DFT results

Ge(110) covered by 1 ML H (one per top Ge atom), etch step (*Ge)(*GeH)2GeI + I(g) → (*GeH)2GeI2 + *Ge• (I• breaking the Ge-Ge back bond), 1.36 nm² cell | r2SCAN+rVV10 (remark: without the halogen atom's spin-orbit coupling) | ZPVE correction to the saddle-point energy relative to isolated reactants: 0.00 eV | ZPE correction to E_ads before reaction: 0.01 eV | ZPE(product) − ZPE(separated reactants): 0.01 eV